DFT results

formula; case; theory; remark; result
F occupying the oxygen site in amorphous 2:1:2 In-Ga-Zn oxide; replacing O that had bonds to Ga (1.94 Å), Zn (1.98 and 1.99 Å) and In (2.22 Å), n-type limit (EF at CBM), ½F₂ and ½O₂ reservoirs; HISS; "a learned potential made the glass; not checked against measurements; one site in one model; in a larger cell the conduction band may take its electrons"; formation energy (charge -1) 1.66 eV
gaseous Ge(OH)(hfac); name: (hexafluoroacetylacetonato)(hydroxo)germanium; ωB97M-V//ωB97X-D3(BJ); -; "change in the cation's energy on relaxing from the neutral's geometry -0.81 eV; change in the anion's energy on relaxing from the neutral's geometry -0.67 eV"
the aqueous cleavage of the B-O bond of B(OH)F-OSi(OH)3 (a cluster model of borosilicate glass) by water (helped by H3PO4); 3 further explicit waters, etchant at 1 mol/L, associative path; ωB97M-V/SMD//B3LYP-D4; this method missed its lab check; "Gibbs energy of the reactant complex relative to the separated reactants (25 °C) 11.1 kJ/mol; Gibbs energy of the first transition state relative to the separated reactants (B-O forms, 25 °C) 27.5 kJ/mol; Gibbs energy of the first intermediate relative to the separated reactants (adduct, 25 °C) 0.1 kJ/mol; Gibbs energy of the second intermediate relative to the separated reactants (adduct, 25 °C) 15.1 kJ/mol; Gibbs energy of the third transition state relative to the separated reactants (B-O breaks and H transfer, 25 °C) 48.7 kJ/mol; Gibbs energy of the product complex relative to the separated reactants (25 °C) 17.8 kJ/mol"
first transition state in the aqueous cleavage of the Si-N bond of Si(OH)3-NH2 (a cluster model of silicon nitride) by F⁻; "2 further explicit waters, etchant at 1 mol/L, associative path; at this point: Si-F forms"; B3LYP-D4/C-PCM; -; "Si-N distance (bond to the leaving group) 1.729 Å; magnitude of the imaginary frequency 172 cm-1; Si-F distance (forming bond) 2.321 Å; angle between the forming bond and the bond to the leaving group 81 degrees"